Calculated properties

| Crystal | Symmetry | Method | Result |
|---|---|---|---|
| ScCo4In | P63mc | DFT (r2SCAN) | volume magnetization μ0M 0.92 T; DOS spin polarization at EF -51 % |
| Y3PdCu2 | P4/mmm, tetragonal | DFT (r2SCAN) | real part ε1 of the complex permittivity for 633 nm light -4.1; optical dielectric constant (imaginary part, 633 nm) 6.5 |
| AlVO4 | C2221, orthorhombic | DFT (r2SCAN) | V quadrupolar coupling constant CQ (absolute value) 0.136 MHz; V NQR frequency ν_NQR (highest line) 0.028 MHz |
| Cu2CdGeTeSe3 | Cm, monoclinic | r2SCAN+rVV10 | principal component of the electric field gradient at the germanium site -1.43 ×10²¹ V/m²; ηQ(Ge) 0.38; Ge quadrupolar coupling constant CQ (absolute value) 6.77 MHz; Ge NQR frequency ν_NQR (highest line) 1.12 MHz; principal component of the electric field gradient at the tellurium site 44.7 ×10²¹ V/m²; ηQ(Te) 0.36 |
| SrMgPdZn2 | Imm2, orthorhombic | DFT (r2SCAN) | stiffness coefficient c11 68.9 GPa; stiffness coefficient c12 39.0 GPa; stiffness coefficient c13 48.1 GPa; stiffness coefficient c22 73.6 GPa; stiffness coefficient c23 46.5 GPa; stiffness coefficient c33 81.3 GPa |
| MgRhSi2 | Cmcm | DFT (r2SCAN) | Rh 4d orbital occupancy per atom 8.5; DOS-weighted average of E − EF over occupied Rh 4d states -3.71 eV; Si 3p orbital occupancy per atom 3.0; DOS-weighted average of E − EF over occupied Si 3p states -4.14 eV |
| Ni5CuSb2 | I4/mmm, tetragonal | DFT (r2SCAN) | DOS at the Fermi level 0.76 per eV per atom |
| CsRb5ZnFeO5 | Cm | r2SCAN+U | mh* (∥ b) 48 m_0 |